Formula  Symmetry  Theory  Result
Mg3Ni3PtO8  R-3m  hybrid DFT (HSE06)  high-frequency dielectric constant 4.00; refractive index n 2.00; birefringence 0.118; below-bandgap Fresnel reflectance 0.111; electronic part of the polarisability (αel) 17.9 Å³ per formula unit
MoLaN3  R3c  DFT (r2SCAN)  high-frequency dielectric constant 11.8; lattice contribution to the static dielectric constant 55.1; refractive index n 3.43; birefringence 0.600; below-bandgap Fresnel reflectance 0.301; electronic part of the polarisability (αel) 12.3 Å³ per formula unit